Computed values

According to r2SCAN+D3(BJ), W2S3Se in #10 has an E − E(Pmm2 ordering) of -1.547 meV/atom.
According to GFN1-xTB (tight binding), Al4PAs2Sb in #6 has an E − E(Pmm2 ordering) of 0.056 meV/atom.